Computed values

With r2SCAN, we obtain for hexagonal Ti₂PtP₂ (space group P6₃/mmc, hexagonal) a formation energy of -0.99 eV per atom.